With harmonic transition-state theory on r2SCAN+rVV10//rev-vdW-DF2, we obtain for the reaction Cu(P(CH3)3)(Cp)* → Cu(Cp)* + P(CH3)3* on Al-terminated θ-CuAl2(001) precovered with 6.0 C2H5 per nm² (1.83 nm² cell) (remark: the same calculation in rev-vdW-DF2 missed its lab check on clean surfaces' barriers; the surface itself rearranges; it may split as it lands; the layer rearranges into a higher form than its reference, and a lower one may exist; the search may have missed a lower arrangement of the layer; getting through the layer probably has a higher barrier; may be too fast, as any rise to the separated fragments isn't counted) a log10(k1/s⁻¹), forward step, T = 200 °C of -6.0, a log10(k1/s⁻¹), forward step, T = 300 °C of -3.0 and a log10(k1/s⁻¹), forward step, T = 400 °C of -0.8.
Calculations on the reaction Ru(MeCp)2* → Ru(cyclo[C(CH2)CHCHCHCH])(MeCp)* + H* on Ru(0001) precovered with 10.1 H per nm² (1.59 nm² cell) with harmonic transition-state theory on rev-vdW-DF2 (remark: this method missed its lab check on clean surfaces' barriers; the search may have missed a lower arrangement of the layer; may be too fast, as any rise to the separated fragments isn't counted) yield a log10(k1/s⁻¹), forward step, T = 200 °C of 8.0, a log10(k1/s⁻¹), forward step, T = 300 °C of 8.9 and a log10(k1/s⁻¹), forward step, T = 400 °C of 9.5.
With harmonic transition-state theory on RPBE//rev-vdW-DF2, we obtain for the reaction Ni(iPr-amd)2* → Ni(CH3CH(CH3)NC(CH2)NCH(CH3)CH3)(iPr-amd)* + H* on Ni/Si-terminated NiSi(111) precovered with 1.3 N(CH3)2 per nm² (1.54 nm² cell, iPr-amd: N,N'-diisopropylacetamidinate) (remark: the layer rearranges into a higher form than its reference, and a lower one may exist; may be too fast, as any rise to the separated fragments isn't counted; the reactant is unbound in this method, so this means little) a log10(k1/s⁻¹), forward step, T = 200 °C of -0.3, a log10(k1/s⁻¹), forward step, T = 300 °C of 1.9 and a log10(k1/s⁻¹), forward step, T = 400 °C of 3.5.
With harmonic transition-state theory on RPBE//rev-vdW-DF2, we obtain for the surface reaction CHCN_ads → CH_ads + CN_ads at the Co/Si-terminated (110) surface of CoSi2 (remark: the barrier may be too low, as DFT didn't follow the whole path) a log10(k1/s⁻¹), forward step, T = 200 °C of 0.6, a log10(k1/s⁻¹), forward step, T = 300 °C of 2.7, a log10(k1/s⁻¹), forward step, T = 400 °C of 4.2 and a lg(k_rev/s⁻¹) at 300 °C, site-normalised, unit coverages of 4.6.
Calculations on Rh(hfac)(CO)2* → Rh(hfac)(CO)* + CO* on Rh(111) + 23.5 B/nm² (1.57 nm² cell, hfac: hexafluoroacetylacetonate) with harmonic transition-state theory on optB88-vdW//rev-vdW-DF2 (remark: the same calculation in rev-vdW-DF2 missed its lab check on clean surfaces' barriers; the surface itself rearranges; the layer has a lower arrangement that the search missed; the barrier may be too high, as the path starts above the reactants' lowest state; the search may have missed a lower arrangement of the layer; may be too fast, as any rise to the separated fragments isn't counted) yield a log10(k1/s⁻¹), forward step, T = 200 °C of 7.6, a log10(k1/s⁻¹), forward step, T = 300 °C of 8.4 and a log10(k1/s⁻¹), forward step, T = 400 °C of 9.0.
Calculations on the reaction MoBr4* → MoBr3* + Br* on Si-terminated tetragonal MoSi2(112) precovered with 8.1 Cl per nm² (1.24 nm² cell) with harmonic transition-state theory on optB88-vdW//rev-vdW-DF2 (remark: the same calculation in rev-vdW-DF2 missed its lab check on clean surfaces' barriers; the surface itself rearranges; the layer has a lower arrangement that the search missed; the saddle has no imaginary mode on a rigid slab; the layer rearranges into a higher form than its reference, and a lower one may exist; may include a further rebuilding of the surface; may be too fast, as any rise to the separated fragments isn't counted) yield a log10(k1/s⁻¹), forward step, T = 200 °C of -5.6, a log10(k1/s⁻¹), forward step, T = 300 °C of -2.9 and a log10(k1/s⁻¹), forward step, T = 400 °C of -0.9.
Calculations on the reaction Ni(CH2CHCH2)2* → Ni(CH2CHCH2)(CH2CHCH)* + H* on Al/Ni-terminated NiAl(110) precovered with 12.8 Al per nm² (0.94 nm² cell) with harmonic transition-state theory on rev-vdW-DF2 (remark: this method missed its lab check on clean surfaces' barriers; the surface itself rearranges; may be too fast, as any rise to the separated fragments isn't counted) yield a log10(k1/s⁻¹), forward step, T = 200 °C of 4.5, a log10(k1/s⁻¹), forward step, T = 300 °C of 5.9, a log10(k1/s⁻¹), forward step, T = 400 °C of 7.0 and a log₁₀ of the surface reaction probability per collision from the gas phase at 300 °C of 0.0.
Calculations on the reaction CH3OH* → CH3* + OH* on Ir(111) precovered with 1.9 hfac per nm² (1.61 nm² cell, hfac: hexafluoroacetylacetonate) with harmonic transition-state theory on rev-vdW-DF2 (remark: this method missed its lab check on clean surfaces' barriers) yield a log10(k1/s⁻¹), forward step, T = 200 °C of -8.7, a log10(k1/s⁻¹), forward step, T = 300 °C of -4.9, a log10(k1/s⁻¹), forward step, T = 400 °C of -2.2 and a log10 of the reactive sticking probability at 300 °C, assuming no blocking by the layer of -14.4.
With harmonic transition-state theory on r2SCAN+rVV10//rev-vdW-DF2, we obtain for SiH(CH3)3* dissociation into Si(CH3)3* + H* on the Mo(110) surface at an acac coverage of 2.3 nm⁻² (1.75 nm² cell, acac: acetylacetonate) (remark: the same calculation in rev-vdW-DF2 missed its lab check on clean surfaces' barriers; the layer has a lower arrangement that the search missed; may be too fast, as any rise to the separated fragments isn't counted) a log10(k1/s⁻¹), forward step, T = 200 °C of 6.3, a log10(k1/s⁻¹), forward step, T = 300 °C of 7.0, a log10(k1/s⁻¹), forward step, T = 400 °C of 7.6 and a log10 of the reactive sticking probability at 300 °C, assuming no blocking by the layer of -5.0.
With harmonic transition-state theory on r2SCAN+rVV10//rev-vdW-DF2, we obtain for the reaction SiH3CH3* → SiH2CH3* + H* on Si-terminated NbSi2(10-12) precovered with 16.3 F per nm² (1.53 nm² cell) (remark: the same calculation in rev-vdW-DF2 missed its lab check on clean surfaces' barriers; the surface itself rearranges; it may split as it lands; the layer has a lower arrangement that the search missed; the layer rearranges into a higher form than its reference, and a lower one may exist; may include a further rebuilding of the surface) a log10(k1/s⁻¹), forward step, T = 200 °C of -5.1, a log10(k1/s⁻¹), forward step, T = 300 °C of -2.2 and a log10(k1/s⁻¹), forward step, T = 400 °C of -0.2.
Calculations on decomposition of adsorbed SiF(CH3)2 to adsorbed SiFCH3 and adsorbed CH3 on the Pt(111) surface with harmonic transition-state theory on r2SCAN+rVV10//rev-vdW-DF2 (remark: the same calculation in rev-vdW-DF2 missed its lab check on barriers) yield a log10(k1/s⁻¹), forward step, T = 200 °C of 8.6, a log10(k1/s⁻¹), forward step, T = 300 °C of 9.2, a log10(k1/s⁻¹), forward step, T = 400 °C of 9.7 and a lg(k_rev/s⁻¹) at 300 °C, site-normalised, unit coverages of 3.0.
Calculations on dissociation of adsorbed SiCl2F2 into SiClF2* and Cl* on Si-terminated Mo5Si3(110) with harmonic transition-state theory on optB88-vdW//rev-vdW-DF2 (remark: the same calculation in rev-vdW-DF2 missed its lab check on barriers) yield a log10(k1/s⁻¹), forward step, T = 200 °C of 6.3, a log10(k1/s⁻¹), forward step, T = 300 °C of 7.3, a log10(k1/s⁻¹), forward step, T = 400 °C of 8.0, a lg(k_rev/s⁻¹) at 300 °C, site-normalised, unit coverages of -4.0 and a log₁₀ of the surface reaction probability per collision from the gas phase at 300 °C of -5.3.
Calculations on the reaction W(CH3)6* → W(CH2)(CH3)5* + H* on Si-terminated tetragonal WSi2(112) precovered with 4.8 CH3 per nm² (1.24 nm² cell) with harmonic transition-state theory on r2SCAN+rVV10//rev-vdW-DF2 (remark: the same calculation in rev-vdW-DF2 missed its lab check on clean surfaces' barriers; a lower path, on which other bonds change too, may exist; may be too fast, as any rise to the separated fragments isn't counted) yield a log10(k1/s⁻¹), forward step, T = 200 °C of -10.5, a log10(k1/s⁻¹), forward step, T = 300 °C of -6.4, a log10(k1/s⁻¹), forward step, T = 400 °C of -3.5 and a log10 of the reactive sticking probability at 300 °C, assuming no blocking by the layer of -20.1.
With harmonic transition-state theory on rev-vdW-DF2, we obtain for the reaction Cu(hfac)2* + H* → Cu(hfac)* + Hhfac* on Al/Cu-terminated η2-CuAl(001) (axes b < c < a) (Hhfac: hexafluoroacetylacetone (enol), hfac: hexafluoroacetylacetonate) (remark: this method missed its lab check on barriers) a log10 of the forward reaction rate per site in s⁻¹ at unit coverages and 200 °C of -2.7, a log10 of the forward reaction rate per site in s⁻¹ at unit coverages and 300 °C of 0.2, a log10 of the forward reaction rate per site in s⁻¹ at unit coverages and 400 °C of 2.2 and a lg(k_rev/s⁻¹) at 300 °C, site-normalised, unit coverages of -8.1.
With harmonic transition-state theory on r2SCAN+rVV10//rev-vdW-DF2, we obtain for the reaction SiH2I2* → SiH2I* + I* on Co/Si-terminated CoSi(100) precovered with 8.5 Cl per nm² (1.17 nm² cell) (remark: the same calculation in rev-vdW-DF2 missed its lab check on clean surfaces' barriers; the surface itself rearranges; it may split as it lands; the saddle has no imaginary mode on a rigid slab; the layer rearranges into a higher form than its reference, and a lower one may exist; the barrier may be too low, as DFT didn't follow the whole path; the slab's lower magnetic state isn't used) a log10(k1/s⁻¹), forward step, T = 200 °C of -14.9, a log10(k1/s⁻¹), forward step, T = 300 °C of -10.4 and a log10(k1/s⁻¹), forward step, T = 400 °C of -7.2.
With harmonic transition-state theory on r2SCAN+rVV10//rev-vdW-DF2, we obtain for the reaction NiCl2* → NiCl* + Cl* on Ni-terminated δ-Ni2Si(100) (axes b < a < c) precovered with 9.6 O per nm² (1.05 nm² cell) (remark: the same calculation in rev-vdW-DF2 missed its lab check on clean surfaces' barriers; the surface itself rearranges; an adsorbed state may be short-lived; it may split as it lands; the layer has a lower arrangement that the search missed; the barrier may be too high, as the path starts above the reactants' lowest state; the layer rearranges into a higher form than its reference, and a lower one may exist; may include a further rebuilding of the surface; the saddle is mainly another motion than the bond's breaking) a log10(k1/s⁻¹), forward step, T = 200 °C of 9.2, a log10(k1/s⁻¹), forward step, T = 300 °C of 9.7 and a log10(k1/s⁻¹), forward step, T = 400 °C of 10.1.
With harmonic transition-state theory on rev-vdW-DF2, we obtain for the reaction Ni(iPr-dad)2* → Ni(iPr-dad)* + iPr-dad* on Al-terminated Ni2Al3(10-11) (iPr-dad: 1,4-diisopropyl-1,4-diazabutadiene) (remark: this method missed its lab check on barriers; the path may rise further; only an estimate, as no saddle converged) a log10(k1/s⁻¹), forward step, T = 200 °C of 0.5, a log10(k1/s⁻¹), forward step, T = 300 °C of 2.6, a log10(k1/s⁻¹), forward step, T = 400 °C of 4.0 and a log₁₀ of the surface reaction probability per collision from the gas phase at 300 °C of 0.0.
With harmonic transition-state theory on optB88-vdW//rev-vdW-DF2, we obtain for the reaction Ru(acac)2(CO)2* → Ru(acac)(CO)2* + acac* on Al-terminated RuAl(100) precovered with 2.5 CH3 per nm² (1.61 nm² cell, acac: acetylacetonate) (remark: the same calculation in rev-vdW-DF2 missed its lab check on clean surfaces' barriers; may be too fast, as any rise to the separated fragments isn't counted) a log10(k1/s⁻¹), forward step, T = 200 °C of 3.6, a log10(k1/s⁻¹), forward step, T = 300 °C of 5.4 and a log10(k1/s⁻¹), forward step, T = 400 °C of 6.7.